Calculated properties

compound  system  theory  remark  result
amorphous InGaZnO4 of low density (4.75 g/cm³)  O atom (bonded to 2 In, 1 Ga and 1 Zn at 1.85 to 2.26 Å), defect-free, quenched sample 8  HSE06 on r2SCAN geometries  such values missed their lab check; a learned potential made the glass  NQCC C_Q for ¹⁷O 3.66 MHz
amorphous In-Ga-Zn-O (In:Ga:Zn = 1:3:2)  O atom (bonded to 3 Ga; 2.89 Å from the defect) at an O vacancy (charge 0; the missing O was bonded to 1 In, 1 Ga and 2 Zn; nearest metals Ga at 1.5 Å, Zn at 1.5 Å, Zn at 2.3 Å, In at 2.7 Å and Ga at 3.4 Å)  r2SCAN  such values missed their lab check; a learned potential made the glass  NQCC C_Q for ¹⁷O 6.12 MHz; η_Q 0.26
amorphous In-Ga-Zn oxide (In:Ga:Zn = 2:3:1)  O atom (bonded to 1 In, 1 Ga and 2 Zn; 3.91 Å from the defect) at an O vacancy holding one H (charge +1; as H on metal; the missing O was bonded to 1 In and 2 Ga; nearest metals Ga at 2.0 Å, In at 2.0 Å, Ga at 2.4 Å, Ga at 3.5 Å and Zn at 3.5 Å)  r2SCAN  such values missed their lab check; a learned potential made the glass  NQCC C_Q for ¹⁷O 2.84 MHz; η_Q 0.78
amorphous In-Ga-Zn oxide (In:Ga:Zn = 3:1:2)  O atom (bonded to 1 Ga and 3 Zn; to 1 Ga and 2 Zn without the defect; 2.82 Å from the defect) at an O vacancy holding two H (charge 0; as two H on metals; the missing O was bonded to 2 In, 1 Ga and 1 Zn; nearest metals In at 2.1 Å, In at 2.1 Å, Ga at 2.3 Å, Zn at 2.8 Å and Ga at 3.3 Å)  r2SCAN  such values missed their lab check; a learned potential made the glass; includes a lasting rearrangement of the glass  NQCC C_Q for ¹⁷O 3.15 MHz; η_Q 0.88
In-Ga-O in the amorphous phase (In:Ga at. ratio 1:2)  O atom (bonded to 1 In and 2 Ga; 3.01 Å from the defect) at an O vacancy (charge 0; the missing O was bonded to 1 In and 2 Ga; nearest metals Ga at 1.6 Å, Ga at 1.8 Å, In at 2.2 Å, Ga at 3.2 Å and Ga at 3.5 Å)  HSE06 on r2SCAN geometries  such values missed their lab check; a learned potential made the glass  NQCC C_Q for ¹⁷O 4.28 MHz
amorphous In-Ga-Zn-O (In:Ga:Zn = 4:1:1)  O atom (bonded to 2 In and 1 Ga; 3.25 Å from the defect) at an O vacancy (charge +2; the missing O was bonded to 4 In; nearest metals In at 2.2 Å, In at 2.2 Å, In at 2.7 Å, In at 3.4 Å and In at 3.7 Å)  LAK on r2SCAN geometries  such values missed their lab check; a learned potential made the glass; includes a lasting rearrangement of the glass  NQCC C_Q for ¹⁷O 4.30 MHz
amorphous In-Ga-Zn oxide (In:Ga:Zn = 2:1:2)  O atom (bonded to 1 In, 1 Ga and 1 Zn at 1.82 to 2.15 Å), defect-free, quenched sample 4  HSE06 on r2SCAN geometries  such values missed their lab check; a learned potential made the glass  NQCC C_Q for ¹⁷O 6.24 MHz
amorphous In-Ga-Zn oxide (In:Ga:Zn = 2:1:1)  O atom (bonded to 3 In and 1 Zn; 3.46 Å from the defect) at an O vacancy (charge 0; the missing O was bonded to 1 In and 2 Ga; nearest metals In at 1.5 Å, Ga at 1.7 Å, Ga at 2.8 Å, Zn at 3.2 Å and Zn at 3.3 Å)  LAK on r2SCAN geometries  such values missed their lab check; a learned potential made the glass  NQCC C_Q for ¹⁷O 1.09 MHz
amorphous In-Ga-Zn-O (In:Ga:Zn = 3:1:1)  O atom (bonded to 3 In; 3.01 Å from the defect) at an O vacancy holding two H (charge +2; as one H on metal and a hydroxyl; the missing O was bonded to 3 In and 1 Ga; nearest metals Ga at 1.7 Å, In at 2.3 Å, In at 2.6 Å, In at 2.9 Å and In at 3.3 Å)  HSE06 on r2SCAN geometries  such values missed their lab check; a learned potential made the glass  NQCC C_Q for ¹⁷O 4.80 MHz
amorphous In-Ga-Zn-O (In:Ga:Zn = 1:3:6)  O atom (bonded to 1 Ga and 3 Zn; 3.74 Å from the defect) at interstitial H (charge +1; as a hydroxyl; nearest metals Ga at 2.3 Å, Zn at 2.5 Å, In at 2.6 Å, In at 2.9 Å and Ga at 2.9 Å)  r2SCAN  such values missed their lab check; a learned potential made the glass; the sign means little, as η is near 1  NQCC C_Q for ¹⁷O 1.96 MHz; η_Q 0.92
amorphous In-Ga-Zn oxide (In:Ga:Zn = 1:2:1)  O atom (bonded to 1 In and 2 Ga; 3.84 Å from the defect) at interstitial H (charge +1; as a hydroxyl; nearest metals In at 2.5 Å, Ga at 2.5 Å, In at 2.6 Å, Ga at 3.0 Å and Ga at 3.0 Å)  LAK on r2SCAN geometries  such values missed their lab check; a learned potential made the glass; includes a lasting rearrangement of the glass  NQCC C_Q for ¹⁷O 4.47 MHz
In-Zn-O in the amorphous phase (In:Zn at. ratio 1:3)  O atom (bonded to 4 Zn; 3.10 Å from the defect) at an O vacancy (charge 0; the missing O was bonded to 2 In and 2 Zn; nearest metals In at 1.4 Å, Zn at 2.1 Å, In at 2.7 Å, Zn at 3.2 Å and Zn at 3.3 Å)  r2SCAN  such values missed their lab check; a learned potential made the glass; includes a lasting rearrangement of the glass  NQCC C_Q for ¹⁷O 3.31 MHz; η_Q 0.34
amorphous In-Ga-Zn-O (In:Ga:Zn = 5:1:6)  O atom (bonded to 4 In at 2.10 to 2.60 Å), sample 1, generated by quenching, no defect introduced  r2SCAN with semicore states  such values missed their lab check; a learned potential made the glass  NQCC C_Q for ¹⁷O 3.52 MHz
amorphous In-Ga-Zn oxide (In:Ga:Zn = 1:1:4)  O atom (bonded to 1 Ga and 2 Zn; to 1 Ga and 3 Zn without the defect; 1.57 Å from the defect) at interstitial H (charge +1; as a hydroxyl; nearest metals Zn at 2.3 Å, Zn at 2.4 Å, Zn at 2.4 Å, In at 2.5 Å and Zn at 2.6 Å)  LAK on r2SCAN geometries  such values missed their lab check; a learned potential made the glass; includes a lasting rearrangement of the glass  NQCC C_Q for ¹⁷O 3.26 MHz
amorphous In-Ga-Zn oxide (In:Ga:Zn = 1:4:1)  O atom (bonded to 1 In and 2 Ga at 1.86 to 2.09 Å), defect-free, quenched sample 2  HSE06 on r2SCAN geometries  such values missed their lab check; a learned potential made the glass  NQCC C_Q for ¹⁷O 5.28 MHz
amorphous In-Ga-Zn oxide (In:Ga:Zn = 10:1:1)  O atom (bonded to 3 In; 3.43 Å from the defect) at an O vacancy (charge 0; the missing O was bonded to 4 In; nearest metals In at 2.0 Å, In at 2.0 Å, In at 2.5 Å, In at 3.0 Å and Zn at 3.4 Å)  LAK on r2SCAN geometries  such values missed their lab check; a learned potential made the glass; it may ionize in a larger cell  NQCC C_Q for ¹⁷O 5.83 MHz
In-Ga-O in the amorphous phase (In:Ga at. ratio 1:1)  O atom (bonded to 2 In and 1 Ga at 1.87 to 2.19 Å), sample 3, generated by quenching, no defect introduced  r2SCAN with semicore states  such values missed their lab check; a learned potential made the glass  NQCC C_Q for ¹⁷O 6.15 MHz
In-Zn-O in the amorphous phase (In:Zn at. ratio 1:1)  O atom (bonded to 3 In and 1 Zn; 3.37 Å from the defect) at an O vacancy (charge 0; the missing O was bonded to 4 In; nearest metals In at 1.9 Å, In at 2.1 Å, In at 2.2 Å, In at 2.4 Å and Zn at 3.5 Å)  LAK on r2SCAN geometries  such values missed their lab check; a learned potential made the glass; it may ionize in a larger cell  NQCC C_Q for ¹⁷O -2.85 MHz
amorphous In-Ga-Zn-O (In:Ga:Zn = 4:2:3)  O atom (bonded to 1 Ga and 2 Zn; 2.44 Å from the defect) at interstitial H (charge -1; as a hydroxyl; nearest metals Zn at 2.4 Å, Zn at 2.4 Å, Ga at 2.5 Å, Zn at 2.6 Å and Ga at 2.8 Å)  r2SCAN  such values missed their lab check; a learned potential made the glass; it may ionize in a larger cell; metals trap two of the electrons, and in HSE06 such forms are almost never as stable as charge +1; the sign means little, as η is near 1  NQCC C_Q for ¹⁷O -4.40 MHz; η_Q 0.95